| Compound | Case | Method | Remark | Result |
|---|---|---|---|---|
| the reaction Rh(MeCp)(chd)* → Rh(cyclo[C(CH2)CHCHCHCH])(chd)* + H* on Rh(211) precovered with 11.2 H per nm² | 1.78 nm² cell, chd: 1,3-cyclohexadiene | optB88-vdW//rev-vdW-DF2 | the same calculation in rev-vdW-DF2 missed its lab check on clean surfaces' barriers; the saddle has no imaginary mode on a rigid slab | E<sub>TS</sub> relative to the gas-phase reactant -1.43 eV; transition-state energy relative to that on the clean surface, both referenced to the gas phase 1.09 eV |
| monoclinic HfO<sub>2</sub> | vacancy–Si defect pair (V<sub>O</sub>–Si<sub>Hf</sub>), oxygen site having 3 hafnium neighbours, mean distance 2.08 Å, excess of spin-up over spin-down worth 1 μB at charge +1 and 0 μB at charge 0, charge +1 relaxed to a metastable form | DD-r2SCAN | one charge is never the lowest (negative U); such barriers missed their lab check, and real ones can be far lower | classical thermal barrier for electron capture from the 1D configuration-coordinate model, starting charge state +1 0.28 eV; Marcus barrier for conduction-band electron capture by the +1 charge state 0.21 eV |